Formula	System	Theory	Remark	Imaginary mode frequency of Ar, lowest of three, host atoms frozen [cm⁻¹]	Frequency of the second-lowest of the three argon vibrational modes with the host held fixed [cm⁻¹]	Wavenumber of the highest of three localised argon modes in a rigid host [cm⁻¹]
an extra Ar atom in amorphous Ti35Al15N50	in one cell, at the highest saddle of the easiest endless path, with nearby atoms Ti 2.32, N 2.44, Al 2.51, N 2.52, N 2.57, Ti 2.59, Al 2.61 Å away	r²SCAN	a learned potential made the glass	68	218	372